Computed values

Q: What does rev-vdW-DF2 give for the decomposition of surface-bound CH2C(O)CHC(CH2)O to surface-bound CH2C(O)CHC(CH)O and hydrogen adatom on Ru(10-11) (remark: not checked against measurements)?
A: The reaction energy relative to isolated adsorbed species, without coadsorbate interactions is 0.13 eV.

Task: estimate the scalar-relativistic PBE0 result for an isolated pair of neutral Ge and W atoms (lowest electronic state found, relative to the separate atoms) (remark: not checked against measurements; lacks spin-orbit coupling, which matters here).
Answer: interatomic potential at 1 Å 178.1 eV, interatomic potential at 1.1 Å 112.7 eV, interatomic potential at 1.2 Å 71.90 eV, interatomic potential at 1.3 Å 46.00 eV, interatomic potential at 1.4 Å 28.77 eV and interatomic potential at 1.5 Å 17.51 eV

Q: What does r2SCAN+rVV10 give for SiH3(NiPr2) adsorbed on bare θ-TaN(0001), ending in Ta (coverage 1.12 per nm², reacted: split into SiC6H16N (on Ta) and H (on Ta), 1 Si-H bond opened) (remark: this method missed its lab check; the surface is metastable, as it has a lower form; other products may be lower)?
A: The reactive adsorption energy E_ads vs. gas-phase adsorbate (more negative = stronger binding) is -5.05 eV.

Q: What does r2SCAN + T-matrix and Boltzmann transport give for the point defect N_O in rhombohedral GaInZnO4 (#160) (ordered model, (3 Ga + 1 Zn)-coordinated O site, charge -1, no free-carrier scattering, 1e20 defects/cm³) (remark: this method missed its lab check on dopants that give free carriers; the defect's scattering is probably a little low; the real, disordered material conducts heat much less well)?
A: The mean defect-induced phonon scattering rate at 0.5 THz is 0.0046 ns⁻¹, the mean defect-induced phonon scattering rate at 1 THz is 0.068 ns⁻¹, the mean defect-induced phonon scattering rate at 1.5 THz is 0.35 ns⁻¹, the mean defect-induced phonon scattering rate at 2 THz is 1.7 ns⁻¹, the mean defect-induced phonon scattering rate at 3 THz is 16 ns⁻¹ and the mean defect-induced phonon scattering rate at 4 THz is 13 ns⁻¹.

Task: estimate the B3LYP-D4/C-PCM result for Si-O scission by HF with HCl (aqueous, SiO2 modeled as the cluster SiF3-OSiH3) (3 further explicit waters, etchant at 1 mol/L, its parts already together, associative path) (remark: this method missed its lab check).
Answer: Gibbs free energy at 25 °C of the upper point relative to the lower point (points taken from the ωB97M-V barrier) 54.9 kJ mol⁻¹

Q: What does r²SCAN give for interstitial Ti in α-Ga2O3 (R-3c) (remark: the spin is unsure; a lower state may be missing; the guest may have taken a host atom's site)?
A: The unpaired electron count at charge +4 is 0.0.

Q: What does r2SCAN+rVV10//rev-vdW-DF2 give for Al-terminated Al3Ti(110) with an adlayer of CH3O (1.4 nm² cell) (remark: not checked against measurements; the surface itself rearranges; may be far too high, as forms that rebuild the surface were set aside)?
A: The E_f/adsorbate (mean) at 12.9 per nm², gas references CH4, H2O and H2 is 0.12 eV.

Task: estimate the HSE result for an O vacancy near the interface of amorphous SiO2 on amorphous InGaZnO4 (model 2) (2.1 Å into the amorphous InGaZnO4 from interface 2, total charge +1, reaction: H in the O vacancy → the vacancy + H on a nearby anion) (remark: one path at one site in one model; an end point may not be fully relaxed; may include a change elsewhere in the stack; the path dips below its start; the reactants have a lower arrangement; the end differs between HSE06 and r2SCAN; not checked against measurements).
Answer: ΔE = E_final − E_initial -0.71 eV

Task: estimate the r2SCAN on r2SCAN+rVV10 geometries result for a surface Hf atom (bonded to 6 O, and to N of the adsorbate; 1.2 Å below the adsorbate-free surface's top heavy atom) beside reacted SiH2(NHtBu)2 (split into C4H12NSi (on Hf and O) and C4H10N (on Hf)) on clean (-111) face of HfO2 in the monoclinic phase (coverage 0.76 per nm²) (remark: other products may be lower).
Answer: ground-state partial charge on Hf from Bader analysis 2.60 e and Q_Bader of Hf (final state, incl. core-hole charge) 2.71 e

Q: What does ωB97X-D3(BJ) give for the transition state of the gas-phase reaction CoCp(CO) + Si(NH2)(OSiH3)3 → CoH(NHSi(OSiH3)3)Cp(CO) (triplet path; second reactant: a molecular model of an amino group on oxide; surface modeled: silicon oxynitride)?
A: The imag. freq. (abs. value) is 833 cm-1, the Hirshfeld partial charge summed over the first reactant's atoms is 0.18 e and the summed atomic spin populations Σρ_spin of the reactant 1 fragment is 1.99.

Task: estimate the r2SCAN with HSE06 band edges result for the point defect Ga_Al in monoclinic Al3YN4 (#8) (an ordered alloy, on the 2a site with 4 N neighbours at a mean 1.96 Å, with the pure elements as reservoirs) (remark: a lower state may be missing; not checked against measurements).
Answer: formation energy with the Fermi level at midgap 1.75 eV and thermodynamically stable charge state at EF = E_VBM + Eg/2 0.00 e

Task: estimate the rev-vdW-DF2//r2SCAN+rVV10 result for F2/a-SiO2 with 4.1 surface OH groups per nm² (coverage 0.69 per nm², reacted: split into F (on Si) and OHF (with OH from the surface, unbound), 1 F-F bond opened) (remark: the same calculation in r2SCAN+rVV10 missed its lab check; one small patch, and a learned potential made the glass; the surface is metastable, as it has a lower form; other products may be lower).
Answer: reactive adsorption energy E_ads vs. gas-phase adsorbate (more negative = stronger binding) -1.95 eV

Q: What does HSE give for the point defect Ge_Hf in hafnon (HfSiO4) (charge -1, spin 1/2, about C2v symmetry, nucleus: Si with 4 O at 1.62 to 1.63 Å, 3.7 Å from the atom with the most spin, mean of 2 alike) (remark: this charge is never the stable one)?
A: The integrated spin magnetization in the atom's Voronoi volume is 0.005 electrons, the integrated s spin density inside the atomic PAW sphere is 0.001 electrons, the p-orbital spin population in the atom's PAW sphere is 0.003 electrons and the d-projected spin magnetization within the atom's PAW sphere is 0.002 electrons.

Task: estimate the HSE06 on r2SCAN geometries result for an In atom (bonded to 6 O; to 5 O without the defect; 2.76 Å from the defect) at interstitial H (charge -1; as a hydroxyl; nearest metals Ga at 2.5 Å, Ga at 2.6 Å, In at 2.7 Å, In at 2.7 Å and In at 2.8 Å) in amorphous 2:1:1 indium-gallium-zinc oxide (remark: such values missed their lab check, which had only other elements; a learned potential made the glass; metals trap two of the electrons, and in HSE06 such forms are almost never as stable as charge +1; includes a lasting rearrangement of the glass).
Answer: ¹¹⁵In nuclear quadrupole coupling constant (C_Q) 243 MHz

Q: What does HISS give for a C_Si-H_i pair in β-Si3N4 (#176) (net spin 1 μB at charge 0 and 0 μB at charge -1, in a metastable form at charge 0) (remark: it has rearranged away from the named sites; one charge is never the lowest (negative U))?
A: The generalized coordinate change ΔQ, charge states 0/-1 is 1.03 amu^½ Å and the largest single-atom relaxation between charge states 0 and -1 is 0.11 Å.

Task: estimate the scalar-relativistic r2SCAN result for the B + Ni system (two neutral atoms in free space) (lowest electronic state found, head-on collision, by centre-of-mass energy) (remark: not checked against measurements).
Answer: closest-approach distance at 1 eV 1.223 Å, closest-approach distance at 3 eV 1.165 Å, closest-approach distance at 10 eV 1.038 Å, closest-approach distance at 30 eV 0.871 Å, closest-approach distance at 100 eV 0.677 Å and closest-approach distance at 300 eV 0.501 Å

Q: What does harmonic transition-state theory on optB88-vdW//rev-vdW-DF2 give for the reaction Al(C2H5)3I* → Al(C2H5)2I* + C2H5* on Al-terminated θ-CuAl2(001) (remark: the same calculation in rev-vdW-DF2 missed its lab check on barriers; the saddle is mainly another motion than the bond's breaking)?
A: The log10(kf/s⁻¹) at 200 °C is 8.1, the log10(kf/s⁻¹) at 300 °C is 8.8, the log10(kf/s⁻¹) at 400 °C is 9.3 and the log10 of the reverse reaction rate per site in s⁻¹ at unit coverages and 300 °C is 4.6.

Q: What does r2SCAN+rVV10 give for a top In atom (originally bonded to 5 O) on clean (111) surface of bixbyite In2O3 (1.78 nm² cell)?
A: The Bader charge of the In atom is 1.91 e and the shortest In–surface bond length is 2.10 Å.

Task: estimate the LAK ΔSCF on r2SCAN geometries result for an In atom (with a share of the trapped electrons; neighbours O at 2.12, 2.14, 2.19, 2.36 and 2.64 Å; nearest metal In at 2.84 Å; 1.74 Å from the defect) at an O vacancy (charge 0; the missing O was bonded to 2 In and 1 Ga; nearest metals In at 1.7 Å, In at 1.7 Å, Ga at 2.6 Å, Ga at 3.1 Å and Ga at 3.3 Å) in amorphous In-Ga mixed oxide with a molar In-to-Ga ratio of 2:1 (remark: not checked against measurements; a learned potential made the glass; it may ionize in a larger cell).
Answer: In 3d core-level binding energy shift relative to the In average in the defect-free film -0.78 eV

Q: What does r²SCAN give for CaMo6S8 (R-3) (r2SCAN structure)?
A: The vF (Fermi-surface average) is 1.69 ×10⁵ m/s.

Task: estimate the r2SCAN+rVV10 result for CF adsorbed on hydroxylated monoclinic ZrO2(-111), with 4.5 bridging OH per nm² (coverage 0.75 per nm², intact) (remark: at best metastable, as a reacted form is lower in r2SCAN+rVV10; a bond of the surface opens).
Answer: slab deformation energy 3.40 eV, ΔE_def of the adsorbate 0.22 eV, adsorbate-slab interaction energy, excluding deformation energies -5.57 eV, nonlocal vdW term of the adsorption energy -0.10 eV, adsorption ΔZPE 0.11 eV and maximum harmonic frequency of the adsorbate 1190 cm-1

Task: estimate the a collision-limit estimate on ωB97M(2)//PBE0-D3(BJ) result for the gas-phase reaction Pt(EtCp)2 → Pt(EtCp) + EtCp (remark: not checked against measurements).
Answer: upper limit of log10 k∞ (k∞ in s⁻¹) at 200 °C -19.1, upper limit of log10 k∞ (k∞ in s⁻¹) at 300 °C -12.0 and upper limit of log10 k∞ (k∞ in s⁻¹) at 400 °C -6.9

Q: What does optB86b-vdW give for a 5-layer stack of BN in Ab Bc Cb Bc Cb stacking (sites lettered from the bottom, anions in capitals) (remark: not checked against measurements)?
A: The a (constrained to the monolayer lattice constant aML) is 2.510 Å, the per-interface interlayer cohesive energy is 25.40 meV/Å², the electrostatic potential step Δφ across the slab (vacuum above minus below) is 143.4 mV and the vertical electric polarisation P_2D (upwards taken as positive) is 1.270 pC/m.

Task: estimate the r2SCAN + SOC + Boltzmann transport with a constant mean free path result for Ni3P-type Ta3Ge (r2SCAN structure) (remark: not checked against measurements).
Answer: Δρ⊥/ρ0 (orbital, averaged over three axes, Bλ = 100 T·nm) 4.0 %, Δρ⊥/ρ0 (orbital, averaged over three axes, Bλ = 1000 T·nm) 120 %, longitudinal orbital MR ratio [ρ(B) − ρ(0)]/ρ(0) at Bℓ = 100 T nm, three-axis mean 1.7 % and longitudinal orbital MR ratio [ρ(B) − ρ(0)]/ρ(0) at Bℓ = 1000 T nm, three-axis mean 29 %